Simulation summary

formula & symmetry & case & theory & remark & result \\
\hline
unpassivated tetragonal W2N(001) slab with the β-Mo2N structure & - & ordered monolayer of the carboxylic acid C19H38O2 (R-COOH → RCOO* + ½ H2, R = octadecyl) & r²SCAN+rVV10 on rev-vdW-DF2 geometries & this kind of calculation missed its lab check & more stable of the coverages 3.64 and 5.46 by energy per molecule 5.46 molecules/nm² \\
monoclinic HfO2 & P21/c, No. 14 & Sr–Li complex (Sr_Hf–Li_i), M_tot = 0 μ_B at q = +1, M_tot = 1 μ_B at q = 0 & HSE06 hybrid DFT & one charge is never the lowest (negative U); the carrier changes its orbital on the way; one vibration describes it poorly; the host also self-traps holes; from an extrapolated curve; such barriers missed their lab check, and real ones can be far lower & Marcus activation energy for hole capture by the defect in charge state 0 0.33 eV \\
interstitial oxygen near the interface between amorphous HfO2 and the underlying amorphous InGaZnO4 & - & 3.2 Å into the amorphous HfO2 from interface 2, bonded to 1 Hf + 1 O at charge +2, bonded to 1 Ga + 2 In + 1 Zn at charge -2 & HSE06 hybrid DFT & one site in one model; the defect moves or rebonds away from this site; not converged with the cell's size; its depth differs with its charge; this method missed its lab check & (+2/0) charge transition level above the VBM of amorphous InGaZnO4 1.06 eV; energy from the +2/0 transition level up to the amorphous InGaZnO4 CBM 1.57 eV; (+2/0) charge transition level above the VBM of amorphous HfO2 0.55 eV; energy from the +2/0 transition level up to the amorphous HfO2 CBM 5.00 eV; (0/-2) charge transition level above the VBM of amorphous InGaZnO4 1.81 eV; energy from the 0/-2 transition level up to the amorphous InGaZnO4 CBM 0.81 eV \\
monoclinic ZrO2 & - & F–Si complex (F_O–Si_Zr), charge 0, spin 1/2, on the O site with 4 Zr at a mean 2.21 Å, about C1 symmetry, nucleus: Zr with 7 O at 2.05 to 2.28 Å, 3.43 Å from the atom with the most spin & HSE06 hybrid DFT & this charge is never the stable one & C_Q(⁹¹Zr) -18.5 MHz; quadrupole asymmetry parameter 0.62; N↑ − N↓ in the atom's Voronoi cell 0.011 electrons; local s-channel spin population (PAW-sphere projection) 0.002 electrons; net p-electron spin within the atom's projector augmented-wave sphere 0.001 electrons; d contribution to the site's PAW-sphere spin magnetisation 0.009 electrons \\